Computed values

r2SCANh gives ordered In0.5Ga0.25Al0.25P (space group R3m, no. 160) (external pressure of 3 GPa) a calculated electronic band gap of 1.91 eV. Experiment gives In0.5Ga0.25Al0.25P (alloy, F-43m) at ambient pressure a band gap of 2.25 eV (disordered alloy, at direct-indirect crossover composition).
LDA+SOC gives rock-salt tantalum carbide (space group Fm-3m, no. 225) a mean density of states in a window of roughly ±0.2 eV centred on E_F of 0.329 states/eV per atom and a mean magnitude of the group velocity on the Fermi surface of 9.144 10⁵ m/s.